Simulation summary

TaNb₅As₆ in Amm2, #38 was studied in optB88-vdW (remark: doubtful: it includes the strain energy of another functional's geometry), where its formation energy equals -0.59 eV atom⁻¹.

Zr₂RhCo in R-3m, #166 was studied in PET-OMat-S (machine-learned potential), where its cell volume per atom equals 17.1 Å3/atom.

BeHg₂ZnTe₄ in R3m, #160 was studied in DFT-HSE06, where its computed energy gap equals 1.04 eV.

Within DFT-PBEsol, Pb4STe3 in R3m is found to have an incompressibility of 37 GPa.